First-principles data

When the gas-phase reaction Hf(CH3)2Cp2 + SiF(OH)(OSiH3)2 → Hf(OSiF(OSiH3)2)(CH3)Cp2 + CH4 (second reactant: a molecular model of a silanol beside a fluoride; surface modeled: silica) is calculated with transition-state theory with Eckart tunneling on PW6B95-D3(BJ)//ωB97X-D3(BJ) (remark: not checked against measurements; overstated, as the saddle lies below the reactants), the base-10 logarithm of the limiting high-pressure rate constant k∞ in cm³ molecule⁻¹ s⁻¹ at 100 °C is -18.0, the base-10 logarithm of the limiting high-pressure rate constant k∞ in cm³ molecule⁻¹ s⁻¹ at 200 °C is -18.1, the base-10 logarithm of the limiting high-pressure rate constant k∞ in cm³ molecule⁻¹ s⁻¹ at 300 °C is -18.1 and the base-10 logarithm of the limiting high-pressure rate constant k∞ in cm³ molecule⁻¹ s⁻¹ at 400 °C is -18.2. We ran transition-state theory with Eckart tunneling on r²SCAN-D4//ωB97X-D3(BJ) on the ligand redistribution TaCl5(g) + SiH2I2(g) → TaCl4I(g) + SiH2ClI(g) (remark: not checked against measurements) and found that its base-10 logarithm of the limiting high-pressure rate constant k∞ in cm³ molecule⁻¹ s⁻¹ at 100 °C is -25.7, its base-10 logarithm of the limiting high-pressure rate constant k∞ in cm³ molecule⁻¹ s⁻¹ at 200 °C is -23.5, its base-10 logarithm of the limiting high-pressure rate constant k∞ in cm³ molecule⁻¹ s⁻¹ at 300 °C is -22.0 and its base-10 logarithm of the limiting high-pressure rate constant k∞ in cm³ molecule⁻¹ s⁻¹ at 400 °C is -21.0. When the gas-phase reaction SiCl(CH3)3 + SiH3N(CH3)2 → SiCl(CH3)2(N(CH3)2) + SiH3CH3 is calculated with transition-state theory with Eckart tunneling on r²SCAN-D4//ωB97X-D3(BJ) (remark: not checked against measurements), the base-10 logarithm of the limiting high-pressure rate constant k∞ in cm³ molecule⁻¹ s⁻¹ at 100 °C is -41.7, the base-10 logarithm of the limiting high-pressure rate constant k∞ in cm³ molecule⁻¹ s⁻¹ at 200 °C is -36.5, the base-10 logarithm of the limiting high-pressure rate constant k∞ in cm³ molecule⁻¹ s⁻¹ at 300 °C is -33.0 and the base-10 logarithm of the limiting high-pressure rate constant k∞ in cm³ molecule⁻¹ s⁻¹ at 400 °C is -30.6. We ran transition-state theory with Eckart tunneling on ωB97M-V//ωB97X-D3(BJ) on the gas-phase reaction MoO2Br2 + HOSiH2OSiH2OH → MoO(OSiH2OSiH2OH)(OH)Br2 (second reactant: a molecular model of a pair of neighbouring silanols; surface modeled: silica) (remark: not checked against measurements; a proton relay through the neighboring OH wasn't searched, and can be far lower; another of the model's groups binds in the highest saddle, which may lie too low) and found that its base-10 logarithm of the limiting high-pressure rate constant k∞ in cm³ molecule⁻¹ s⁻¹ at 100 °C is -22.2, its base-10 logarithm of the limiting high-pressure rate constant k∞ in cm³ molecule⁻¹ s⁻¹ at 200 °C is -21.1, its base-10 logarithm of the limiting high-pressure rate constant k∞ in cm³ molecule⁻¹ s⁻¹ at 300 °C is -20.4 and its base-10 logarithm of the limiting high-pressure rate constant k∞ in cm³ molecule⁻¹ s⁻¹ at 400 °C is -19.8. When the gas-phase ligand exchange InCp + Al(CH3)3 → In(CH3) + Al(CH3)2Cp is calculated with transition-state theory with Eckart tunneling on PW6B95-D3(BJ)//ωB97X-D3(BJ) (remark: not checked against measurements; a lower saddle may exist), the base-10 logarithm of the limiting high-pressure rate constant k∞ in cm³ molecule⁻¹ s⁻¹ at 100 °C is -26.4, the base-10 logarithm of the limiting high-pressure rate constant k∞ in cm³ molecule⁻¹ s⁻¹ at 200 °C is -23.8, the base-10 logarithm of the limiting high-pressure rate constant k∞ in cm³ molecule⁻¹ s⁻¹ at 300 °C is -22.1 and the base-10 logarithm of the limiting high-pressure rate constant k∞ in cm³ molecule⁻¹ s⁻¹ at 400 °C is -20.9. We ran transition-state theory with Eckart tunneling on ωB97M-V//ωB97X-D3(BJ) on the gas-phase oxidative addition RhCl(PF3) + H2O → RhH(OH)Cl(PF3) (remark: this method missed its lab check on rates; needs a change of spin, so may be far slower; may be far slower at low pressure) and found that its log10 of the singlet-channel high-pressure limiting rate coefficient in cm³ molecule⁻¹ s⁻¹ at 100 °C is -19.0, its log10 of the singlet-channel high-pressure limiting rate coefficient in cm³ molecule⁻¹ s⁻¹ at 200 °C is -17.9, its log10 of the singlet-channel high-pressure limiting rate coefficient in cm³ molecule⁻¹ s⁻¹ at 300 °C is -17.1 and its log10 of the singlet-channel high-pressure limiting rate coefficient in cm³ molecule⁻¹ s⁻¹ at 400 °C is -16.5. We ran transition-state theory with Eckart tunneling on PBE0-D3(BJ)//ωB97X-D3(BJ) on the gas-phase oxidative addition Pt(CH3)2(CO) + NH3 → PtH(CH3)2(NH2)(CO) (remark: the same calculation in ωB97M-V missed its lab check on rates; may be far slower at low pressure) and found that its base-10 logarithm of the limiting high-pressure rate constant k∞ in cm³ molecule⁻¹ s⁻¹ at 100 °C is -27.4, its base-10 logarithm of the limiting high-pressure rate constant k∞ in cm³ molecule⁻¹ s⁻¹ at 200 °C is -24.5, its base-10 logarithm of the limiting high-pressure rate constant k∞ in cm³ molecule⁻¹ s⁻¹ at 300 °C is -22.5 and its base-10 logarithm of the limiting high-pressure rate constant k∞ in cm³ molecule⁻¹ s⁻¹ at 400 °C is -21.1. When the gas-phase oxygen transfer MoO2(acac)2 + CO → MoO(acac)2 + CO2 (acac: acetylacetonate) is calculated with transition-state theory with Eckart tunneling on PW6B95-D3(BJ)//ωB97X-D3(BJ) (remark: the same calculation in ωB97M-V missed its lab check on rates; spin-contaminated), the base-10 logarithm of the limiting high-pressure rate constant k∞ in cm³ molecule⁻¹ s⁻¹ at 100 °C is -29.6, the base-10 logarithm of the limiting high-pressure rate constant k∞ in cm³ molecule⁻¹ s⁻¹ at 200 °C is -26.3, the base-10 logarithm of the limiting high-pressure rate constant k∞ in cm³ molecule⁻¹ s⁻¹ at 300 °C is -24.1 and the base-10 logarithm of the limiting high-pressure rate constant k∞ in cm³ molecule⁻¹ s⁻¹ at 400 °C is -22.5. We ran transition-state theory with Eckart tunneling on ωB97M-V//ωB97X-D3(BJ) on the gas-phase abstraction SnCl2 + H → SnCl + HCl (remark: overstated, as the saddle lies below the reactants) and found that its base-10 logarithm of the limiting high-pressure rate constant k∞ in cm³ molecule⁻¹ s⁻¹ at 100 °C is -9.9, its base-10 logarithm of the limiting high-pressure rate constant k∞ in cm³ molecule⁻¹ s⁻¹ at 200 °C is -10.0, its base-10 logarithm of the limiting high-pressure rate constant k∞ in cm³ molecule⁻¹ s⁻¹ at 300 °C is -10.0 and its base-10 logarithm of the limiting high-pressure rate constant k∞ in cm³ molecule⁻¹ s⁻¹ at 400 °C is -10.1. We ran transition-state theory with Eckart tunneling on PW6B95-D3(BJ)//ωB97X-D3(BJ) on the oxidative addition Ir(acac)(CO)2 (g) + SiH4 (g) → IrH(SiH3)(acac)(CO)2 (g) (acac: acetylacetonate) (remark: the same calculation in ωB97M-V missed its lab check on rates; may be far slower at low pressure) and found that its base-10 logarithm of the limiting high-pressure rate constant k∞ in cm³ molecule⁻¹ s⁻¹ at 100 °C is -22.3, its base-10 logarithm of the limiting high-pressure rate constant k∞ in cm³ molecule⁻¹ s⁻¹ at 200 °C is -20.3, its base-10 logarithm of the limiting high-pressure rate constant k∞ in cm³ molecule⁻¹ s⁻¹ at 300 °C is -19.0 and its base-10 logarithm of the limiting high-pressure rate constant k∞ in cm³ molecule⁻¹ s⁻¹ at 400 °C is -18.1. We ran transition-state theory with Eckart tunneling on r²SCAN-D4//ωB97X-D3(BJ) on the gas-phase reaction WCl5 + Si(OH)(OSiH3)3 → W(OH)Cl4 + SiCl(OSiH3)3 (second reactant: a molecular model of a lone silanol; surface modeled: silica) (remark: not checked against measurements; strong spin-orbit coupling is left out) and found that its base-10 logarithm of the limiting high-pressure rate constant k∞ in cm³ molecule⁻¹ s⁻¹ at 100 °C is -22.2, its base-10 logarithm of the limiting high-pressure rate constant k∞ in cm³ molecule⁻¹ s⁻¹ at 200 °C is -21.2, its base-10 logarithm of the limiting high-pressure rate constant k∞ in cm³ molecule⁻¹ s⁻¹ at 300 °C is -20.5 and its base-10 logarithm of the limiting high-pressure rate constant k∞ in cm³ molecule⁻¹ s⁻¹ at 400 °C is -20.0. When the gas-phase silylation MoO2Br2 + SiH4 → MoO2(SiH3)Br + HBr is calculated with transition-state theory with Eckart tunneling on PBE0-D3(BJ)//ωB97X-D3(BJ) (remark: not checked against measurements), the base-10 logarithm of the limiting high-pressure rate constant k∞ in cm³ molecule⁻¹ s⁻¹ at 100 °C is -33.4, the base-10 logarithm of the limiting high-pressure rate constant k∞ in cm³ molecule⁻¹ s⁻¹ at 200 °C is -29.0, the base-10 logarithm of the limiting high-pressure rate constant k∞ in cm³ molecule⁻¹ s⁻¹ at 300 °C is -26.0 and the base-10 logarithm of the limiting high-pressure rate constant k∞ in cm³ molecule⁻¹ s⁻¹ at 400 °C is -23.9. When the gas-phase abstraction Ir(EtCp)(chd) + CH3 → Ir(cyclo[CH2CHCHCHCHCH])(EtCp) + CH4 (chd: 1,3-cyclohexadiene) is calculated with transition-state theory with Eckart tunneling on PW6B95-D3(BJ)//ωB97X-D3(BJ) (remark: not checked against measurements), the base-10 logarithm of the limiting high-pressure rate constant k∞ in cm³ molecule⁻¹ s⁻¹ at 100 °C is -16.4, the base-10 logarithm of the limiting high-pressure rate constant k∞ in cm³ molecule⁻¹ s⁻¹ at 200 °C is -15.8, the base-10 logarithm of the limiting high-pressure rate constant k∞ in cm³ molecule⁻¹ s⁻¹ at 300 °C is -15.4 and the base-10 logarithm of the limiting high-pressure rate constant k∞ in cm³ molecule⁻¹ s⁻¹ at 400 °C is -15.1. We ran transition-state theory with Eckart tunneling on ωB97M-V//ωB97X-D3(BJ) on the gas-phase ligand exchange Ir(CH2CHCHCH2)Cp + AlH3 → IrH(CH2CHCHCH2) + AlH2Cp (remark: not checked against measurements; in ωB97M-V at 300 °C it's limited by the products' separation, so only an upper bound; one step's saddle wasn't found in DFT) and found that its base-10 logarithm of the limiting high-pressure rate constant k∞ in cm³ molecule⁻¹ s⁻¹ at 100 °C is -29.9, its base-10 logarithm of the limiting high-pressure rate constant k∞ in cm³ molecule⁻¹ s⁻¹ at 200 °C is -25.0, its base-10 logarithm of the limiting high-pressure rate constant k∞ in cm³ molecule⁻¹ s⁻¹ at 300 °C is -21.7 and its base-10 logarithm of the limiting high-pressure rate constant k∞ in cm³ molecule⁻¹ s⁻¹ at 400 °C is -19.5. We ran transition-state theory with Eckart tunneling on PBE0-D3(BJ)//ωB97X-D3(BJ) on the gas-phase reaction of TiCl4 with (CH3)3CNH2 to form Ti((CH3)3CNH)Cl3 by proton transfer and HCl elimination (remark: the same calculation in ωB97M-V missed its lab check on rates) and found that its base-10 logarithm of the limiting high-pressure rate constant k∞ in cm³ molecule⁻¹ s⁻¹ at 100 °C is -20.9, its base-10 logarithm of the limiting high-pressure rate constant k∞ in cm³ molecule⁻¹ s⁻¹ at 200 °C is -19.6, its base-10 logarithm of the limiting high-pressure rate constant k∞ in cm³ molecule⁻¹ s⁻¹ at 300 °C is -18.7 and its base-10 logarithm of the limiting high-pressure rate constant k∞ in cm³ molecule⁻¹ s⁻¹ at 400 °C is -18.1. When the gas-phase reaction CH3CH2SH + cyclo[OSiH2OSiH2OSiH2OSiH2] → CH3CH2SSiH2OSiH2OSiH2OSiH2OH (second reactant: a molecular model of a siloxane ring of four Si; surface modeled: silica) is calculated with transition-state theory with Eckart tunneling on r²SCAN-D4//ωB97X-D3(BJ) (remark: not checked against measurements), the base-10 logarithm of the limiting high-pressure rate constant k∞ in cm³ molecule⁻¹ s⁻¹ at 100 °C is -32.5, the base-10 logarithm of the limiting high-pressure rate constant k∞ in cm³ molecule⁻¹ s⁻¹ at 200 °C is -29.0, the base-10 logarithm of the limiting high-pressure rate constant k∞ in cm³ molecule⁻¹ s⁻¹ at 300 °C is -26.6 and the base-10 logarithm of the limiting high-pressure rate constant k∞ in cm³ molecule⁻¹ s⁻¹ at 400 °C is -25.0. We ran transition-state theory with Eckart tunneling on ωB97M-V//ωB97X-D3(BJ) on the gas-phase ligand exchange Ru(EtCp)2 + AlH3 → RuH(EtCp) + AlH2(EtCp) (remark: not checked against measurements; in ωB97M-V at 300 °C it's limited by the products' separation, so only an upper bound) and found that its base-10 logarithm of the limiting high-pressure rate constant k∞ in cm³ molecule⁻¹ s⁻¹ at 100 °C is -44.3, its base-10 logarithm of the limiting high-pressure rate constant k∞ in cm³ molecule⁻¹ s⁻¹ at 200 °C is -36.0, its base-10 logarithm of the limiting high-pressure rate constant k∞ in cm³ molecule⁻¹ s⁻¹ at 300 °C is -30.7 and its base-10 logarithm of the limiting high-pressure rate constant k∞ in cm³ molecule⁻¹ s⁻¹ at 400 °C is -26.9. We ran transition-state theory with Eckart tunneling on r²SCAN-D4//ωB97X-D3(BJ) on the gas-phase reaction RuO4 + HOSiH2OSiH2OH → RuO3(OSiH2OSiH2OH)(OH) (second reactant: a molecular model of a pair of neighbouring silanols; surface modeled: silica) (remark: not checked against measurements; a proton relay through the neighboring OH wasn't searched, and can be far lower) and found that its base-10 logarithm of the limiting high-pressure rate constant k∞ in cm³ molecule⁻¹ s⁻¹ at 100 °C is -27.8, its base-10 logarithm of the limiting high-pressure rate constant k∞ in cm³ molecule⁻¹ s⁻¹ at 200 °C is -25.2, its base-10 logarithm of the limiting high-pressure rate constant k∞ in cm³ molecule⁻¹ s⁻¹ at 300 °C is -23.4 and its base-10 logarithm of the limiting high-pressure rate constant k∞ in cm³ molecule⁻¹ s⁻¹ at 400 °C is -22.2. We ran transition-state theory with Eckart tunneling on PBE0-D3(BJ)//ωB97X-D3(BJ) on the gas-phase reaction Ti(N(CH3)2)4 + cyclo[NHSiH2NHSiH2] → Ti(cyclo[NSiH2NHSiH2])(N(CH3)2)3 + HN(CH3)2 (second reactant: a molecular model of a silazane ring of two Si; surface modeled: silicon nitride) (remark: not checked against measurements; a structure keeps a stray imaginary mode) and found that its base-10 logarithm of the limiting high-pressure rate constant k∞ in cm³ molecule⁻¹ s⁻¹ at 100 °C is -19.5, its base-10 logarithm of the limiting high-pressure rate constant k∞ in cm³ molecule⁻¹ s⁻¹ at 200 °C is -18.8, its base-10 logarithm of the limiting high-pressure rate constant k∞ in cm³ molecule⁻¹ s⁻¹ at 300 °C is -18.3 and its base-10 logarithm of the limiting high-pressure rate constant k∞ in cm³ molecule⁻¹ s⁻¹ at 400 °C is -17.9. We ran transition-state theory with Eckart tunneling on CCSD(T)//ωB97X-D3(BJ) on the gas-phase reaction HCl + cyclo[CH2SiH2CH2SiH2] → CH3SiH2CH2SiH2Cl (second reactant: a molecular model of a carbosilane ring of two Si; surface modeled: a low-k organosilicate) (remark: not checked against measurements) and found that its base-10 logarithm of the limiting high-pressure rate constant k∞ in cm³ molecule⁻¹ s⁻¹ at 100 °C is -30.2, its base-10 logarithm of the limiting high-pressure rate constant k∞ in cm³ molecule⁻¹ s⁻¹ at 200 °C is -26.5, its base-10 logarithm of the limiting high-pressure rate constant k∞ in cm³ molecule⁻¹ s⁻¹ at 300 °C is -24.0 and its base-10 logarithm of the limiting high-pressure rate constant k∞ in cm³ molecule⁻¹ s⁻¹ at 400 °C is -22.3. We ran transition-state theory with Eckart tunneling on ωB97M-V//ωB97X-D3(BJ) on the gas-phase reaction Hf(CH3O)(MeCp)2(CH3) + Si(NH2)4 → Hf(NHSi(NH2)3)(CH3O)(MeCp)2 + CH4 (second reactant: a molecular model of an amino group; surface modeled: silicon nitride) (remark: not checked against measurements) and found that its base-10 logarithm of the limiting high-pressure rate constant k∞ in cm³ molecule⁻¹ s⁻¹ at 100 °C is -26.8, its base-10 logarithm of the limiting high-pressure rate constant k∞ in cm³ molecule⁻¹ s⁻¹ at 200 °C is -24.7, its base-10 logarithm of the limiting high-pressure rate constant k∞ in cm³ molecule⁻¹ s⁻¹ at 300 °C is -23.2 and its base-10 logarithm of the limiting high-pressure rate constant k∞ in cm³ molecule⁻¹ s⁻¹ at 400 °C is -22.2. When the gas-phase activation of NH3 by Rh(Me-amd)(CO)2 to give the oxidative addition product RhH(Me-amd)(NH2)(CO)2 (Me-amd: N,N'-dimethylacetamidinate) is calculated with transition-state theory with Eckart tunneling on PBE0-D3(BJ)//ωB97X-D3(BJ) (remark: the same calculation in ωB97M-V missed its lab check on rates; may be far slower at low pressure), the base-10 logarithm of the limiting high-pressure rate constant k∞ in cm³ molecule⁻¹ s⁻¹ at 100 °C is -37.7, the base-10 logarithm of the limiting high-pressure rate constant k∞ in cm³ molecule⁻¹ s⁻¹ at 200 °C is -32.7, the base-10 logarithm of the limiting high-pressure rate constant k∞ in cm³ molecule⁻¹ s⁻¹ at 300 °C is -29.3 and the base-10 logarithm of the limiting high-pressure rate constant k∞ in cm³ molecule⁻¹ s⁻¹ at 400 °C is -26.9. We ran transition-state theory with Eckart tunneling on PBE0-D3(BJ)//ωB97X-D3(BJ) on the gas-phase addition MoO2(acac)2 + H2 → Mo(acac)2(OH)2 (acac: acetylacetonate) (remark: not checked against measurements; needs a change of spin, so may be far slower; may be far slower at low pressure; a path in another spin may be far faster) and found that its log10 of the singlet-channel high-pressure limiting rate coefficient in cm³ molecule⁻¹ s⁻¹ at 100 °C is -33.9, its log10 of the singlet-channel high-pressure limiting rate coefficient in cm³ molecule⁻¹ s⁻¹ at 200 °C is -30.1, its log10 of the singlet-channel high-pressure limiting rate coefficient in cm³ molecule⁻¹ s⁻¹ at 300 °C is -27.2 and its log10 of the singlet-channel high-pressure limiting rate coefficient in cm³ molecule⁻¹ s⁻¹ at 400 °C is -25.1. When the gas-phase reaction HfCl4 + cyclo[NHSiH2NHSiH2] → Hf(NHSiH2NHSiH2Cl)Cl3 (second reactant: a molecular model of a silazane ring of two Si; surface modeled: silicon nitride) is calculated with transition-state theory with Eckart tunneling on r²SCAN-D4//ωB97X-D3(BJ) (remark: not checked against measurements; a structure keeps a stray imaginary mode; overstated, as the saddle lies below the reactants), the base-10 logarithm of the limiting high-pressure rate constant k∞ in cm³ molecule⁻¹ s⁻¹ at 100 °C is -12.6, the base-10 logarithm of the limiting high-pressure rate constant k∞ in cm³ molecule⁻¹ s⁻¹ at 200 °C is -13.1, the base-10 logarithm of the limiting high-pressure rate constant k∞ in cm³ molecule⁻¹ s⁻¹ at 300 °C is -13.4 and the base-10 logarithm of the limiting high-pressure rate constant k∞ in cm³ molecule⁻¹ s⁻¹ at 400 °C is -13.6. When the gas-phase oxidative addition MoCp2 + SiH4 → MoH(SiH3)Cp2 is calculated with transition-state theory with Eckart tunneling on PBE0-D3(BJ)//ωB97X-D3(BJ) (remark: the same calculation in ωB97M-V missed its lab check on rates; spin-contaminated; needs a change of spin, so may be far slower; may be far slower at low pressure), the log10 of the singlet-channel high-pressure limiting rate coefficient in cm³ molecule⁻¹ s⁻¹ at 100 °C is -17.7, the log10 of the singlet-channel high-pressure limiting rate coefficient in cm³ molecule⁻¹ s⁻¹ at 200 °C is -16.7, the log10 of the singlet-channel high-pressure limiting rate coefficient in cm³ molecule⁻¹ s⁻¹ at 300 °C is -16.0 and the log10 of the singlet-channel high-pressure limiting rate coefficient in cm³ molecule⁻¹ s⁻¹ at 400 °C is -15.5. We ran transition-state theory with Eckart tunneling on r²SCAN-D4//ωB97X-D3(BJ) on the oxidative addition reaction W(CO)5 + NH3 → WH(NH2)(CO)5 in the gas phase (remark: the same calculation in ωB97M-V missed its lab check on rates; may be far slower at low pressure; the pair may be trapped as a complex) and found that its base-10 logarithm of the limiting high-pressure rate constant k∞ in cm³ molecule⁻¹ s⁻¹ at 100 °C is -24.1, its base-10 logarithm of the limiting high-pressure rate constant k∞ in cm³ molecule⁻¹ s⁻¹ at 200 °C is -21.7, its base-10 logarithm of the limiting high-pressure rate constant k∞ in cm³ molecule⁻¹ s⁻¹ at 300 °C is -20.1 and its base-10 logarithm of the limiting high-pressure rate constant k∞ in cm³ molecule⁻¹ s⁻¹ at 400 °C is -19.0. When the addition channel of the gas-phase WOCl4 + CH3OH reaction leading to W(CH3O)(OH)Cl4 is calculated with transition-state theory with Eckart tunneling on CCSD(T)//ωB97X-D3(BJ) (ωB97X-V for some structures) (remark: not checked against measurements; may be far slower at low pressure; its basis overbinds saddles with such heavy atoms, so the barrier is probably too low), the base-10 logarithm of the limiting high-pressure rate constant k∞ in cm³ molecule⁻¹ s⁻¹ at 100 °C is -23.9, the base-10 logarithm of the limiting high-pressure rate constant k∞ in cm³ molecule⁻¹ s⁻¹ at 200 °C is -22.0, the base-10 logarithm of the limiting high-pressure rate constant k∞ in cm³ molecule⁻¹ s⁻¹ at 300 °C is -20.7 and the base-10 logarithm of the limiting high-pressure rate constant k∞ in cm³ molecule⁻¹ s⁻¹ at 400 °C is -19.7. When the gas-phase reaction SiCl3(CH2CH2CH3) + HOSiH2OSiH2OH → SiCl2(CH2CH2CH3)(OSiH2OSiH2OH) + HCl (second reactant: a molecular model of a pair of neighbouring silanols; surface modeled: silica) is calculated with transition-state theory with Eckart tunneling on PBE0-D3(BJ)//ωB97X-D3(BJ) (remark: not checked against measurements; a proton relay through the neighboring OH wasn't searched, and can be far lower; part of the path wasn't followed, so the barrier may be higher), the base-10 logarithm of the limiting high-pressure rate constant k∞ in cm³ molecule⁻¹ s⁻¹ at 100 °C is -24.0, the base-10 logarithm of the limiting high-pressure rate constant k∞ in cm³ molecule⁻¹ s⁻¹ at 200 °C is -22.5, the base-10 logarithm of the limiting high-pressure rate constant k∞ in cm³ molecule⁻¹ s⁻¹ at 300 °C is -21.5 and the base-10 logarithm of the limiting high-pressure rate constant k∞ in cm³ molecule⁻¹ s⁻¹ at 400 °C is -20.7. When the gas-phase reaction WF6 + SiCl(OSiH3)3 → WClF5 + SiF(OSiH3)3 (second reactant: a molecular model of a chloride; surface modeled: silica) is calculated with transition-state theory with Eckart tunneling on ωB97M-V//ωB97X-D3(BJ) (remark: not checked against measurements), the base-10 logarithm of the limiting high-pressure rate constant k∞ in cm³ molecule⁻¹ s⁻¹ at 100 °C is -33.6, the base-10 logarithm of the limiting high-pressure rate constant k∞ in cm³ molecule⁻¹ s⁻¹ at 200 °C is -30.0, the base-10 logarithm of the limiting high-pressure rate constant k∞ in cm³ molecule⁻¹ s⁻¹ at 300 °C is -27.6 and the base-10 logarithm of the limiting high-pressure rate constant k∞ in cm³ molecule⁻¹ s⁻¹ at 400 °C is -25.9. We ran transition-state theory with Eckart tunneling on r²SCAN-D4//ωB97X-D3(BJ) on the gas-phase abstraction Ru(PhEt)(chd) + OH → Ru(cyclo[C(CH2CH2)CHCHCHCHCH])(chd) + H2O (PhEt: ethylbenzene, chd: 1,3-cyclohexadiene) (remark: not checked against measurements; overstated, as the saddle lies below the reactants) and found that its base-10 logarithm of the limiting high-pressure rate constant k∞ in cm³ molecule⁻¹ s⁻¹ at 100 °C is -9.9, its base-10 logarithm of the limiting high-pressure rate constant k∞ in cm³ molecule⁻¹ s⁻¹ at 200 °C is -10.6, its base-10 logarithm of the limiting high-pressure rate constant k∞ in cm³ molecule⁻¹ s⁻¹ at 300 °C is -11.0 and its base-10 logarithm of the limiting high-pressure rate constant k∞ in cm³ molecule⁻¹ s⁻¹ at 400 °C is -11.3. We ran transition-state theory with Eckart tunneling on PW6B95-D3(BJ)//ωB97X-D3(BJ) on the gas-phase reaction HF + cyclo[CH2SiH2CH2SiH2] → CH3SiH2CH2SiH2F (second reactant: a molecular model of a carbosilane ring of two Si; surface modeled: a low-k organosilicate) (remark: not checked against measurements) and found that its base-10 logarithm of the limiting high-pressure rate constant k∞ in cm³ molecule⁻¹ s⁻¹ at 100 °C is -26.3, its base-10 logarithm of the limiting high-pressure rate constant k∞ in cm³ molecule⁻¹ s⁻¹ at 200 °C is -23.5, its base-10 logarithm of the limiting high-pressure rate constant k∞ in cm³ molecule⁻¹ s⁻¹ at 300 °C is -21.5 and its base-10 logarithm of the limiting high-pressure rate constant k∞ in cm³ molecule⁻¹ s⁻¹ at 400 °C is -20.2. We ran transition-state theory with Eckart tunneling on r²SCAN-D4//ωB97X-D3(BJ) on the gas-phase ligand exchange Rh(hfac)(CO)2 + AlH3 → RhH(CO)2 + AlH2(hfac) (hfac: hexafluoroacetylacetonate) (remark: not checked against measurements; in ωB97M-V at 300 °C it's limited by collisions, so only an upper bound; overstated, as the saddle lies below the reactants; the pair may be trapped as a complex) and found that its base-10 logarithm of the limiting high-pressure rate constant k∞ in cm³ molecule⁻¹ s⁻¹ at 100 °C is -9.4, its base-10 logarithm of the limiting high-pressure rate constant k∞ in cm³ molecule⁻¹ s⁻¹ at 200 °C is -9.3, its base-10 logarithm of the limiting high-pressure rate constant k∞ in cm³ molecule⁻¹ s⁻¹ at 300 °C is -9.3 and its base-10 logarithm of the limiting high-pressure rate constant k∞ in cm³ molecule⁻¹ s⁻¹ at 400 °C is -9.2.